Simulation summary

formula  space group  case  method  remark  result
rhombohedral GeTiO3  R-3, #148  -  hybrid DFT (HSE06)  -  calculated band gap 1.9 eV
rhombohedral Cd5SSe2Te2  R3m, #160  (11-20) surface, 6.7 Å slab  DFT-PBE  -  electron affinity 4.1 eV
tetragonal NbZrO4  P-4m2, #115  neutral oxygen monovacancy (4-fold site), 24-atom simulation cell, -2.4% equibiaxial strain parallel to (001)  DFT-PBEsol  doubtful  density of states within about 0.4 eV of the Fermi level 0.354 states/eV per atom
orthorhombic NaGeNO  Pca21, #29  (100) surface, 14.0 Å slab  DFT-PBE  -  electron affinity 3.2 eV